Simulation summary

At the LDA on r²SCAN+rVV10 geometries level, a slab model of the orthorhombic Pca21 ZrO₂ (111) surface (free-standing, 8 cation layers) (polar axis ∥ c, uncapped, with in-plane lattice relaxation, areas quoted as cut) (remark: not checked against measurements; includes the effect of the field from its faces' net charge) shows a slab energy in excess of the bulk crystal divided by the total area of both surfaces of 1.569 J m⁻² and an excess energy over the monoclinic bulk crystal (space group P21/c) of 320.2 meV per cation.

At the LDA on r²SCAN+rVV10 geometries level, a slab model of the orthorhombic Pca21 Hf₀.₅Zr₀.₅O₂ (001) surface (free-standing, 4 cation layers) ([001] polar axis, layer-by-layer Hf/Zr ordering, O → 2 F exchange on both faces (2 per face per 26 Å²), faces assigned by as-cut polarity) (remark: not checked against measurements; the film left that phase as it relaxed, and what it became depends on the search) shows a slab excess energy over the bulk crystal and isolated HF and H₂O at 0 K, divided by the combined area of both faces of -1.549 J m⁻², a relative energy ΔE with the bulk m-phase (P21/c) and isolated HF and H₂O at 0 K as reference states of -595.3 meV per cation and a vacuum level difference between the polar faces (positive minus negative) of 0.00 eV.

At the LDA on r²SCAN+rVV10 geometries level, a free-standing (110) film of 6 cation layers cut from tetragonal (P42/nmc) HfO2 (indexed on a 3.6 × 3.6 × 5.2 Å cell, with 2 NH3 taken up on each face per 26 Å² cell) (remark: not checked against measurements; the film left that phase as it relaxed, and what it became depends on the search; the phase may yet survive in DFT) shows a surface excess energy per unit area relative to the parent crystal and gaseous NH₃ at 0 K, averaged over both sides of 0.033 J m⁻² and an energy above the monoclinic bulk (space group P21/c), with NH₃ referenced to the free molecule at 0 K of 123.6 meV per cation.